According to r²SCAN+rVV10, atomic chlorine (one atom) on freestanding 1L 1H-MoS2 with one vacancy in the top S sublayer (where it lands from above) has a height above the sheet's mid-plane of 1.77 Å, a Bader charge of Cl of -0.53 e, a magnetic moment in the PAW sphere of Cl of 0.07 μB, a shortest distance from the guest Cl to the sheet's Mo of 2.49 Å, a largest displacement of an atom of the sheet of 0.17 Å and a net spin moment of 1 μB.